Computed values

RPBE on rescaled rev-vdW-DF2 geometries run on Cl diffusion toward the bulk at the Ru(0001) surface, 1.7 chlorine atoms per square nanometre, from its most stable site on the surface to its most stable site 2.15 to 4.3 Å down (remark: not checked against measurements; the saddle leads to a state with a displaced host atom) finished: E_a (overall, without ZPE) = 8.95 eV
rev-vdW-DF2//r2SCAN+rVV10 run on amorphous SiO2 with 4.1 F per nm², ligand transfer F* + Ga(NMe2)3 → NMe2* + GaF(NMe2)2, which hands NMe2 to a top Si atom (originally bonded to 3 O and 1 F), 1.45 nm² cell (remark: r2SCAN+rVV10 missed its lab check on barriers; a lower path may exist; one patch of a glass that a learned potential made; other bonds change too; the saddle may be that of another motion; the surface is metastable, as it has a lower form) finished: highest overall barrier between any state and a later state, with the desorption step counted = 0.96 eV
HSE06-D3(BJ)//r2SCAN+rVV10 run on fluorinated β-Ga2O3(010), with 11.6 F per nm², ligand transfer F* + AlCl2(CH3) → Cl* + AlFCl(CH3), which hands Cl to a top Ga atom (originally bonded to 3 F and 2 O), 1.37 nm² cell (remark: r2SCAN+rVV10 missed its lab check on barriers; a higher saddle may lie on the way; a lower path may exist; a more strongly bound state lies off this path; the surface is metastable, as it has a lower form) finished: highest overall barrier between any state and a later state, with the desorption step counted = 1.85 eV
BEEF-vdW on rescaled rev-vdW-DF2 geometries run on C out-diffusion at the Mo(111) surface, 1.9 C nm⁻², initial state: lowest-energy site 2.15–4.3 Å deep, final state: lowest-energy site ≤ 2.15 Å deep (remark: the same calculation in rev-vdW-DF2 missed its lab check) finished: E_a (overall, without ZPE) = 1.59 eV
HSE06-D3(BJ)//r2SCAN+rVV10 run on hydroxylated (-111) surface of monoclinic HfO2, bearing 2.3 terminal and 2.3 bridging OH groups per square nanometre, reaction O-H* + Cu(acac)2 → O-Cu(acac)* + Hacac (first ligand exchange), 1.31 nm² supercell (remark: r2SCAN+rVV10 missed its lab check on barriers; a higher saddle may lie on the way; a lower path may exist) finished: energetic span δE, max(E_j − E_i) with state j after state i, desorption included = 2.03 eV
r2SCAN+rVV10 on rescaled rev-vdW-DF2 geometries run on inward diffusion of P at the Rh(100) surface, 1.7 P atoms/nm², from its most stable site on the surface to that 2.15 to 4.3 Å deep (remark: not checked against measurements; the saddle leads to a state with a displaced host atom) finished: E_a (overall, without ZPE) = 3.63 eV
RPBE//r2SCAN+rVV10 run on hydrogen-covered germanium (110) surface, reaction GeH3(g) + H* → GeH4(g) (abstraction by a radical) at a surface Ge atom, 1.36 nm² supercell (remark: r2SCAN+rVV10 missed its lab check on barriers; no saddle was found) finished: energetic span δE, max(E_j − E_i) with state j after state i, desorption included = 0.00 eV
r2SCAN+rVV10 on rescaled rev-vdW-DF2 geometries run on B out-diffusion at the Nb(110) surface, 1.6 B nm⁻², initial state: lowest-energy site 2.15–4.3 Å deep, final state: lowest-energy site ≤ 2.15 Å deep (remark: not checked against measurements) finished: E_a (overall, without ZPE) = 1.18 eV
RPBE//r2SCAN+rVV10 run on amorphous Ta2O5 with 4.7 OH per nm², reaction O-Zr(NEtMe)3* + H2O → O-Zr(NEtMe)2(OH)* + HNEtMe (co-reactant's ligand exchange; following O-H* + Zr(NEtMe)4 → O-Zr(NEtMe)3* + HNEtMe; the grafted Zr is bonded to one O and one OH of the surface), 1.27 nm² cell (remark: r2SCAN+rVV10 missed its lab check on barriers; a barrierless path may exist; a higher saddle may lie on the way; a lower path may exist; one patch of a glass that a learned potential made; other bonds change too; the path ends above the lowest product, and the step's own rise may be far lower; the saddle covers only a later part of the step) finished: energetic span δE, max(E_j − E_i) with state j after state i, desorption included = 0.00 eV
rev-vdW-DF2//r2SCAN+rVV10 run on m-ZrO2(-111) surface hydroxylated with 4.5 bridge-bonded OH per nm², reaction O-H* + ZrCp(NMe2)3 → O-Zr(C5H5)(NMe2)2* + HNMe2 (first ligand exchange), 1.33 nm² supercell (remark: r2SCAN+rVV10 missed its lab check on barriers; the path ends above the lowest product, and the step's own rise may be far lower; the saddle covers only part of the step; the saddle may be that of another motion) finished: energetic span δE, max(E_j − E_i) with state j after state i, desorption included = 0.24 eV